Computed values

hexagonal ZnCr4C2P (11-20) (P-6m2), 4.3-Å-thick slab by GGA-PBEsol → surface energy σ 2.50 J/m2
monoclinic AuScBaS3 (010) (P21/m), 9.8-Å-thick slab by HSE → computed smallest valence-to-conduction band gap at the same k-point 2.130 eV
tetragonal Au2MnMg (P4/mmm) by PBEsol+DMFT → largest long-lived d-shell local moment in the paramagnetic state 3.765 Bohr magnetons, largest instantaneous d-electron local moment 3.854 Bohr magnetons
tetragonal Pd8Co (I4/mmm) by MACE-MPA-0 (machine-learned potential) → incompressibility 153 GPa
orthorhombic copper metasilicate (Pmma), point defect P_O (2-fold site), 1 in every 18 substituted by r2SCAN+D3(BJ) (remark: not the ground state) → total magnetic moment per cell 7 Bohr magnetons, maximum site-projected spin moment 0.797 Bohr magnetons
Pb4S2SeTe (R-3m), (10-10) surface, 5.0 Å film by HSE12 → IP 5.30 eV
D022 Pd3Nb (I4/mmm), point defect Li_Pd (site 1 of 2), 16.7% Li doping by r²SCAN → electronic DOS in a window of about ±0.4 eV centered on the Fermi energy 0.582 states/eV per atom
monoclinic WTaO4 (Cm), freestanding sheet, 1 layer thick by HISS (remark: doubtful) → work function φ 7.82 eV